DFT results

nitrogen substituting for oxygen near the interface of amorphous Al₂O₃ on amorphous InGaZnO₄, 1.8 Å into the amorphous InGaZnO4 from interface 2, at a site bonded to 2 In + 2 Zn by HSE (remark: one site in one model) => net spin magnetic moment in charge state +2 1 Bohr magnetons, d(N–O), shortest bond of the N atom, q = +2 1.358 angstrom, q_IAO(N), charge state +2 -0.65 e, largest atomic Hirshfeld spin population, on N, charge state +2 0.65 Bohr magnetons
regular Hf-O bond near the interface of orthorhombic HfO₂(100) on amorphous SiO₂, 0.6 Å into the orthorhombic HfO2 from interface 1, total charge 0, reaction: Hf-O + H2 → Hf-H + H-O by r2SCAN + harmonic transition-state theory (remark: one path at one site in one model; only H's modes are counted, with one too many at the saddle; no tunnelling; not checked against measurements) => forward-rate isotope ratio, H over D, at T = 125 °C 1.0, forward-rate isotope ratio, H over D, at T = 400 °C 1.2, factor by which the reverse reaction is faster with hydrogen than with deuterium at 125 °C 2.2, factor by which the reverse reaction is faster with hydrogen than with deuterium at 400 °C 1.5
gas-phase dissociative ionization e⁻ + Y(NMe2)3 → Y(NMe2)2⁺ + NMe2 + 2 e⁻ by r2SCAN-D4//ωB97X-D3(BJ) (remark: not checked against measurements) => reaction threshold energy from thermochemistry at 0 K 8.40 eV
regular C-C bond with added NH near the interface of SiO2 on the polar faces of 4H-SiC (model 4), 1.1 Å into the 4H-SiC from interface 1, the Si face, (0001), of 4H-SiC against SiO2 by HSE (remark: one site in one model; the defect moves or rebonds away from this site; a lower structure may be missing; its depth differs with its charge; not checked against measurements) => NH binding energy (positive = bound) vs. the free radical, charge state +1 before and after 4.84 eV, binding energy (positive if bound) relative to a free NH radical (Fermi level at the VBM of 4H-SiC) 3.76 eV
regular-density glassy SiO₂ (structure created by bond switching), one Xe atom, at one cell's lowest site, centred 3.2 Å from the nearest atom of the undisturbed glass, closest contact Xe to O 3.27 Å by r2SCAN+rVV10 (remark: not checked against measurements; the glass is a bond-switching model) => energy of solution from the gas phase (negative if energetically favourable) -0.27 eV, solution-energy zero-point correction ΔE_ZPE 0.01 eV
CH₃OH* dissociation into CH₃* and OH* on Ir(211) with 9.1 preadsorbed CO per nm², 1.09 nm² cell by RPBE//rev-vdW-DF2 (remark: only an estimate, as no saddle converged) => activation energy of the reverse reaction from the separately adsorbed products 1.36 eV, transition-state energy relative to the gas-phase reactant 2.55 eV, E_TS(covered) − E_TS(clean), both relative to the gas phase 1.22 eV
the gas-phase ligand exchange B(CH3)3 + SiCl(CH3)3 → BCl(CH3)2 + Si(CH3)4 by ωB97M-V//ωB97X-D3(BJ) (remark: not checked against measurements) => ΔH‡ (298 K, singlet path, vs. separated reactants) 178.7 kJ/mol
surface reaction Si₃H₈(a) → SiH₃SiH₂(a) + SiH₃(a) on Si-terminated NiSi₂(111) with Cl preadsorbed at 8.7 atoms nm⁻², 1.15 nm² cell by RPBE//rev-vdW-DF2 (remark: not checked against measurements; the surface itself rearranges; the layer rearranges into a higher form than its reference, and a lower one may exist; an adsorbed state may be short-lived) => reaction energy for separately adsorbed reactants and products 3.18 eV
corundum (Al₂O₃), vacancy–Ca defect pair (V_Al–Ca_Al), charge -3, spin 1/2, about C1 symmetry, nucleus: O with 4 Al at 1.87 to 2.05 Å, 2.74 Å from the atom with the most spin by PBEsol on HSE06 geometries => ¹⁷O Fermi contact term -4.78 MHz, anisotropic ¹⁷O hyperfine coupling constant b (A∥ = a + 2b) -7.34 MHz, ¹⁷O quadrupolar coupling constant C_Q 1.45 MHz, Voronoi spin population of the atom 0.044 electrons
Sc(MeCp)3 adsorbed on Al/Sc-terminated Al3Sc(111) precovered with 3.4 C2H5 per nm², 2.03 nm² cell by rev-vdW-DF2 (remark: the surface itself rearranges; the layer rearranges into a higher form than its reference, and a lower one may exist) => Bader charge on the adsorbate (net) -0.29 e, change in surface work function after adsorption -0.41 eV, highest harmonic wavenumber of the adsorbate 3151 cm^-1
diamond (C), C–Al defect pair (Cᵢ–Al_C), charge 0, spin 1/2, about C1 symmetry, nucleus: C with 4 C at 1.48 to 1.60 Å, 2.16 Å from the atom with the most spin by PBEsol on HSE06 geometries => A_iso(¹³C) 56.6 MHz, anisotropic ¹³C HFC A_aniso (A∥ = A_iso + 2A_aniso) 5.60 MHz, Voronoi spin population of the atom 0.044 electrons
monoclinic ZrO₂(-111) hydroxylated to 4.5 bridged OH groups/nm², Zr atom (in C4H12N2Zr; bonded to 2 N, and to 4 O of the surface) of the adsorbed product of the step O-H* + O-Zr(NMe2)3* → (O)2Zr(NMe2)2* + HNMe2 (earlier: Zr(NMe2)4 binds at O-H and loses NMe2 as HNMe2), coverage 0.75 per nm² by r2SCAN ΔSCF on r2SCAN+rVV10 geometries (remark: its lab check passed, but had no case like this; its calibration, in a metal, may not carry over; the product may have lower forms; less sure for a transition metal in a compound) => Zr 3d5/2 binding energy (referenced to the vacuum level of the adsorbate-free surface, calibrated to one measured line) 185.16 eV